Simulation summary

CuBC₄N₄ (copper(I) tetracyanoborate) (P4̄3m), (111) biaxial strain, ε = +2.4%; r2SCAN+D3(BJ); static relative permittivity 3.3
Al₂GeN₄Zn (Pm); DFT-PBEsol; static relative permittivity 9.8
Ti2Pt2GeSi (R3m), -3% biaxial strain in the (0001) plane; DFT-PBEsol (remark: doubtful); static relative permittivity 23.1
ZnSiO₃ (zinc metasilicate) (R3c); DFT (r2SCAN); static relative permittivity 24.3
BaTiO₃ (BTO) (R3̄); DFT (r2SCAN); static relative permittivity 16.8; vs expt.: BaTiO3 (P4mm): static permittivity = 1700 (ceramic, 298 K)
Mg3ZnS3Te (R3m); DFT-PBEsol; static relative permittivity 8.0
K2CaIBr3 (Cm); DFT-PBEsol; static relative permittivity 7.7
SrSnO₃ (strontium stannate) (Cmcm); DFT-PBEsol; static relative permittivity 12.9; vs expt.: SrSnO3 (perovskite, Pnma): static permittivity = 18 (ceramic, 293 K, at 1 MHz)
CsO₂Rb (C222₁); r2SCAN+D3(BJ)-ATM; static relative permittivity 7.2
Li2ZnSiS4 (I-42m); DFT (r2SCAN); static relative permittivity 7.1
As₂BaO₈Pt (C2/m); DFT (r2SCAN); static relative permittivity 10.3
O₄PtZn₂ (Cmmm); DFT-PBEsol (remark: doubtful); static relative permittivity 15.2
GaIn₂S₆Sc (Pm); DFT-PBEsol; static relative permittivity 12.8
Ca₂O₃Sr (P3̄m1); DFT-PBEsol; static relative permittivity 16.9
Mg₂O₈Sn₃ (C2/m); DFT (r2SCAN); static relative permittivity 9.0
Ga₂MgN₄Si (I4̄2m); DFT-PBEsol; static relative permittivity 9.6